Calculated properties

compound, space group, functional, remark, mixing energy relative to Hg4SeTe3 and Hg4SeS3 in the Pmm2 structure [meV atom⁻¹]
Hg4SeTe2S, Pm, LDA, doubtful: it includes the strain energy of another functional's geometry, 8.622